Co [P6_3/mmc], one hydrogen atom captured by a single vacancy, ferromagnetic, H next to 5 Co; RPBE (remark: rough, from a coarse k-mesh); relaxation volume -2.0 Å³
m-HfO2 (111) slab in vacuum (P21/c, 2 cation layers), in-plane lattice relaxed, with areas as cut, bare; one-shot HSE06 on r2SCAN+rVV10 orbitals and geometries (remark: not checked against measurements; the film left that phase as it relaxed, and what it became depends on the search); excess energy per surface area (mean of both faces, relative to the crystal) 0.901 J/m²; energy relative to the bulk monoclinic (P21/c) phase 682.8 meV per cation
host Hf-O bond close to the interface of an amorphous HfO2 film on amorphous In2O3, 1.5 Å into the amorphous HfO2 from interface 2, total charge 0, reaction: among the atoms of Hf-O + H2, a step that breaks In-O, In-O, In-O, In-O, In-O, O-Hf and H-H and forms In-O, In-O, In-O, In-O, In-O, In-O, In-O, O-H and O-H; r2SCAN+rVV10 (remark: one path at one site in one model; a more direct path may be much lower; an end point may not be fully relaxed; may include a change elsewhere in the stack; more than one step, with one saddle converged; not checked against measurements); energy of the transition state relative to the neutral site alone and H2 in the gas 1.44 eV
CH2C(CH)OH adsorbate on Cu(111); rev-vdW-DF2 (remark: this method missed its lab check); formation energy (against CH4(g), H2O(g) and H2(g)) 4.25 eV
the aqueous cleavage of the Si-H bond of Si(OH)-H on an edge of a ten-atom cage cut from silicon and capped with H, as on a (100) face (a cluster model of silicon) by HF, 3 further explicit waters, etchant at 1 mol/L, an alternative to the lowest path found, associative path; ωB97M-V/C-PCM//B3LYP-D4 (remark: this method missed its lab check); Gibbs energy barrier at 25 °C (largest rise from the reactants or any minimum reached first) 85.4 kJ/mol
V_O in a-In-Ga-Zn-O (In:Ga:Zn = 1:4:1), 174-atom sample no. 7; DFT-r2SCAN (remark: a learned potential made the glass; not checked against measurements); mean energy over all O sites, relative to the most stable form found (charge +2, each only locally relaxed) 1.73 eV; standard deviation of the energy over all O sites (charge +2, each only locally relaxed) 0.75 eV
monoclinic Hf0.5Zr0.5O2, space group P21/c, doped with gallium (12.5% of cation sites) and containing 3.12% compensating oxygen vacancies, stress-free, one quasi-random Hf14Zr14Ga4O62 cell; DFT (LDA) (remark: not checked against measurements); mean optical permittivity 4.99
Ir(111)-(2×2) with 0.25 ML of O in fcc sites, Zr atom (bonded to 4 N, and to O and Ir of the surface) of intact adsorbed Zr(NMe2)4, coverage 0.98 per nm²; r2SCAN ΔSCF on r2SCAN+rVV10 geometries (remark: not checked against measurements; less sure for a transition metal in a compound); core-level Zr 3d5/2 binding-energy shift (relative to Zr bonded to 4 N in gaseous Zr(NMe2)4, after adding the adsorbate-free surface's work function) 0.63 eV; initial-state part of the Zr 3d5/2 shift (relative to Zr bonded to 4 N in gaseous Zr(NMe2)4, after adding the adsorbate-free surface's work function) 2.71 eV; final-state (screening) part of the Zr 3d5/2 shift (relative to Zr bonded to 4 N in gaseous Zr(NMe2)4, after adding the adsorbate-free surface's work function) -2.08 eV
a-SiO2 slab with 4.1 surface OH per nm², trimethylaluminium adsorbed on a full inhibitor layer of (dimethylamino)trimethylsilane (bound by SiMe3(NMe2) + H* → SiC3H9* + C2H7N; 2.8 per nm²), 1.45 nm² cell, gas at 10 Pa; transition-state theory on rev-vdW-DF2//r2SCAN+rVV10 (remark: not checked against measurements; one patch of a glass that a learned potential made; the slab has a lower form; with estimated vibrations); log10 of the equilibrium fractional coverage by the intact molecule, ignoring reactions (250 °C) -8.1
slab of Si(111) whose top-layer atoms are each capped with one H, etch step (*Si)SiF3 + HCl(g) → *SiH + SiClF3(g) (HCl breaking the last Si-Si back bond), 1.15 nm² cell; HSE06-D3(BJ)//r2SCAN+rVV10 (remark: not checked against measurements); adsorption energy before reaction (negative if bound) -0.21 eV; reaction energy (from the separated reactants to the separated products) -0.49 eV; reaction energy (from the separated reactants to the adsorbed products, before desorption) -0.74 eV; desorption energy of the gaseous product 0.25 eV
gas-phase reaction MoFCl4 → MoFCl3 + Cl; r2SCAN-D4//PBE0-D3(BJ); bond dissociation enthalpy at 298 K 232.5 kJ/mol
4-layer WSe2 with AbA BcB CaC BcB stacking, sites lettered from the bottom, anions in capitals; DFT (LDA) (remark: not checked against measurements); computed band gap 1.01 eV